First-principles data

* reaction Ru(C6H6)(chd)* → Ru(cyclo[CH2CHCHCHCHCH])(C6H6)* + H* on Ru(0001) precovered with 7.5 CO per nm², 1.59 nm² cell, chd: 1,3-cyclohexadiene: harmonic transition-state theory on RPBE//rev-vdW-DF2 (remark: may be too fast, as any rise to the separated fragments isn't counted; the reactant is unbound in this method, so this means little) log10 of the forward rate coefficient in s⁻¹ at 200 °C 13.0, log10 of the forward rate coefficient in s⁻¹ at 300 °C 13.1, log10 of the forward rate coefficient in s⁻¹ at 400 °C 13.1